DFT results

ML GeSe (structure type: SnS), under +2% uniaxial strain along the armchair direction, zigzag lattice constant fixed, relaxed from a polar initial structure
functional: r2SCAN+rVV10
remark: not checked against measurements
lattice constant along the armchair axis: 4.708 Å
lattice constant along the zigzag axis: 3.772 Å
thickness between its outer atomic planes: 2.60 Å
polar displacement of the metals along the armchair axis: 0.624 Å
in-plane 2D polarization: 502 pC/m
effective charge of a metal atom over its polar displacement: 4.5 e

SiF2 adsorbed on Mo(110)
functional: optB88-vdW//rev-vdW-DF2
remark: the same calculation in rev-vdW-DF2 missed its lab check on binding energies
harmonic free energy of adsorption at 10 Pa (200 °C): -1.10 eV
harmonic free energy of adsorption at 10 Pa (300 °C): -0.85 eV
harmonic free energy of adsorption at 10 Pa (400 °C): -0.61 eV

reaction of NH₃ with Ge(SiH₃)(OH)₂–SiH₃ (model compound for SiGe) that cleaves the Ge–Si linkage in aqueous solution, with 3 extra water molecules treated explicitly, 1 mol L⁻¹ etchant, direct pathway involving no adduct
functional: ωB97M-V/SMD//B3LYP-D4
remark: this method missed its lab check; ωB97M-V's barriers for Ge and SiGe are far above those from measured etch rates
gas-phase electronic part of the Gibbs energy barrier at 25 °C: 113.6 kJ/mol
continuum solvation part of the Gibbs energy barrier at 25 °C: -25.8 kJ/mol
zero-point part of the Gibbs energy barrier at 25 °C: -3.0 kJ/mol
thermal enthalpy part of the Gibbs energy barrier at 25 °C: -3.8 kJ/mol
entropic (-TΔS) part of the Gibbs energy barrier at 25 °C: 59.9 kJ/mol

amorphous phase of InGaZnO₄ (3 K/ps quench), Zn atom (bonded to 5 O; to 4 O without the defect; 3.83 Å from the defect) at interstitial H (charge -1; as H on metal; nearest metals Zn at 1.8 Å, In at 1.9 Å, Zn at 2.5 Å, In at 3.4 Å and Zn at 3.5 Å)
functional: LAK on r2SCAN geometries
remark: such values missed their lab check; a learned potential made the glass; usually not the lowest form at this charge; includes a lasting rearrangement of the glass
quadrupole coupling C_Q of ⁶⁷Zn: 26.5 MHz

amorphous ZrSiO₄ network, one He atom
functional: transition-state theory on r2SCAN+rVV10
remark: this method missed its lab check on average over such films; a learned potential made the glass; uncertain by an order of magnitude or more; a real film may be far more permeable
log10 of the permeability in mol/(m s Pa) (dilute gas, 25 °C, median over 5 cells): -25.4
log10 of the permeability in mol/(m s Pa) (dilute gas, 200 °C, median over 5 cells): -20.9
log10 of the permeability in mol/(m s Pa) (dilute gas, 400 °C, median over 5 cells): -18.6
log10 of the permeability in mol/(m s Pa) (dilute gas, 900 °C, median over 5 cells): -16.3

Zn-doped GaAs (F-43m, 8.1×10²⁰ cm⁻³, 3.7% of Ga sites substituted), regularly spaced neutral dopants, constrained to the pristine r2SCAN cell, no SO coupling
functional: TASK on r2SCAN geometries
remark: the same calculation in HSE06 missed its lab check
computed change in the band gap (undoped host with as many holes in jellium): 0.009 eV
rise of the absorption edge (undoped host with as many holes in jellium): 0.473 eV
optical effective mass (undoped host with as many holes in jellium): 0.406 m_e
unscreened plasma energy (undoped host with as many holes in jellium): 1.66 eV

bare Rh(111) surface, reaction InMe3 → InMe2* + Me* (dissociative adsorption), cell cross-section 0.99 nm² parallel to the surface
functional: rev-vdW-DF2//r2SCAN+rVV10
remark: not checked against measurements; its electronic state is in doubt; r2SCAN+rVV10's magnetism here may be an artefact
reaction energy (from the separated reactants to the product): -2.35 eV

amorphous Ga₂O₃ with one O atom replaced by N, O site, first coordination shell in the undefected structure: 3 Ga at 1.86, 1.89, 1.96 Å
functional: HSE06
remark: a learned potential made the glass; not checked against measurements, and a related check on crystals missed; one site in one model
reaction energy of filling the O vacancy (negative if favourable) (from ½N2, charge 0 when empty and -1 when filled, Fermi level at the conduction band minimum): -1.30 eV
reaction energy of filling the O vacancy (negative if favourable) (from ½N2, charge +2 when empty and -1 when filled, Fermi level at the conduction band minimum): -2.51 eV